DFT results

Formula; Space group; Case; Functional; Remark; Result
the gas-phase abstraction Ir(acac)(CO)2 + CH3 → Ir(CH3C(O)CHC(CH2)O)(CO)2 + CH4; -; acac: acetylacetonate; ωB97X-D3(BJ); -; "net atomic charge of Ir in the first product by Hirshfeld partitioning 0.09 e; length of the new carbon–hydrogen bond in the second reaction product 1.10 Å; MBO of the newly formed C–H bond in product 2 1.00; Hirshfeld charge on C in the second product -0.17 e"
bare Ru(0001); -; "surface Ru atom (bonded to 9 Ru, and to S of the adsorbate; level with the adsorbate-free surface's top heavy atom) beside reacted MeSO3H (split into CH3O2S (on Ru) and OH (on Ru)), coverage 0.99 per nm²"; r²SCAN on r²SCAN+rVV10 geometries; other products may be lower; "Ru Bader charge (ground state) -0.01 e; Bader charge on core-ionised Ru, counting the hole's positive charge -0.29 e"
Hf2Si; I4/mcm; Si-rich by 0.2 at.%; r²SCAN + transition-state theory with r²SCAN vibrations; "this method missed its lab check on diffusion in compounds; a lower path may exist"; "activation energy for net-transport (non-tracer) diffusion of Si along the c axis at 300 °C 3.36 eV; log10 of the mass-transport (non-tracer) diffusion coefficient of Si along the c axis in cm²/s at 100 °C -47.9; log10 of the mass-transport (non-tracer) diffusion coefficient of Si along the c axis in cm²/s at 300 °C -32.1; log10 of the mass-transport (non-tracer) diffusion coefficient of Si along the c axis in cm²/s at 400 °C -27.7; pre-exponential factor of the net-transport (non-tracer) diffusion coefficient of Si along the c axis 0.003 cm²/s; activation volume for net-transport (non-tracer) diffusion of Si along the c axis 0.26 atomic volumes"
monoclinic Ga2O3; -; S at the O position next to F at the O position, charge +1, on the O site with 3 Ga at 1.84 to 1.94 Å, atom: Ga with 3 O at 1.81 to 1.83 Å and 1 F at 1.95 Å, 1.9 Å from the defect; DFT (r2SCAN); -; "net Bader charge on Ga in the ground state 1.93 e; Ga Bader charge variation ΔQ with respect to the perfect lattice 0.02 e"
Si-doped m-HfO2 (P21/c), 18.8 cat% Si; -; stress-free, Hf26Si6O64 SQS supercell, one configuration; r²SCAN+rVV10; the monoclinic phase is strongly distorted; "mean static k value at fixed strain 19.0; minimum principal static dielectric constant (clamped, constant strain) 15.7; intermediate principal static κ at fixed strain 19.3; highest principal static relative permittivity at constant strain 21.8"
amorphous InGaZnO_x (In/Ga/Zn molar ratio 2/1/1); -; "O atom (bonded to 2 Ga and 1 Zn; 2.68 Å from the defect) at interstitial H (charge +1; as a hydroxyl; nearest metals Ga at 2.4 Å, In at 2.5 Å, Zn at 2.6 Å, In at 2.6 Å and Zn at 3.0 Å)"; DFT (r2SCAN); "not checked against measurements; a learned potential made the glass; without the cell's charged background, about 0.2 eV higher per unit of positive charge; with the core hole its sign may differ"; "initial-state chemical shift of the O 1s binding energy from its mean in the defect-free film 0.17 eV; O 1s BE shift (initial state only, same atom, defective minus pristine) -0.19 eV"
isolated neutral He–I atom pair; -; lowest-energy state found, separate α and β spatial orbitals; scalar-relativistic r²SCAN; -; "net number of unpaired electrons at 2.4 Å 1; net number of unpaired electrons at 2.6 Å 1; net number of unpaired electrons at 2.8 Å 1; net number of unpaired electrons at 3 Å 1"
Cu (110), bare; -; aniline adsorbed, lateral cell area 1.08 nm², under 10 Pa of gas; transition-state theory on rev-vdW-DF2//r²SCAN+rVV10; this method missed its lab check on desorption; base-10 logarithm of the equilibrium fractional coverage of the intact adsorbate at 250 °C, without reactions -2.6
one H sitting in an O vacancy of amorphous In-Ga oxide having In:Ga = 1:2; -; mean over sites, Fermi level at the conduction band minimum, against ½O2 and ½H2; HSE06 (relaxed in HSE06); "a learned potential made the glass; not checked against measurements"; formation energy in charge state +1 3.46 eV
AlHCl2 adsorbed on the (100) facet of RuAl with Al as the terminating layer; -; -; RPBE//rev-vdW-DF2; the same calculation in rev-vdW-DF2 missed its lab check on binding energies; "ΔG_ads (harmonic approximation, 200 °C, 10 Pa) -0.48 eV; ΔG_ads (harmonic approximation, 300 °C, 10 Pa) -0.21 eV; ΔG_ads (harmonic approximation, 400 °C, 10 Pa) 0.06 eV"
B in place of Al paired with O in place of N at the 180° domain wall on (10-10) in wurtzite AlN; -; the zigzag inversion boundary IDB*, charge +1, defect at (0.333, 0.667, 0) and (0.333, 0.667, -0.5) of the non-polar parent's cell, one defect per 93 Å² of wall, wall moving held flat; r²SCAN on r²SCAN+rVV10 geometries; "not checked against measurements; uncorrected for its images' field, which can attract the wall"; "energy barrier for the domain wall to step through the defect in the easier direction 2.073 eV; energy barrier for the domain wall to step through the defect in the harder direction 2.341 eV; highest overall energy barrier for domain-wall motion past the defect in the easier direction 3.110 eV; maximum cumulative energy rise as the domain wall passes the defect, harder direction 3.743 eV"
In2O3 in the amorphous phase; -; In atom (bonded to 6 O at 2.11 to 2.29 Å), defect-free, melt-quenched sample 1; LAK on r²SCAN geometries; "such values missed their lab check, which had only other elements; a learned potential made the glass; the sign means little, as η is near 1"; quadrupole coupling constant C_Q of ¹¹⁵In 133 MHz